First-principles data

La2Pd4Ga3Si in C222, neutral Pd vacancy (site 3 of 3), 30-atom cell
functional: rev-vdW-DF2
electronic DOS in a window of about ±0.4 eV centered on the Fermi energy: 0.617 states/eV per atom

CaH2CdO2Cl2 in P3m1, neutral Cd-on-Ca antisite, 32-atom cell
functional: sX-LDA
theoretical width of the largest electronic gap close to EF: 4.128 eV
theoretical energy gap between occupied and unoccupied states: 4.128 eV